Sn2CSiO8 (Cmmm, orthorhombic) / SevenNet-0 (machine-learned potential) / bulk modulus B: 90 GPa
PbY3C (Pm-3m, cubic) / PBE / bulk modulus B: 78 GPa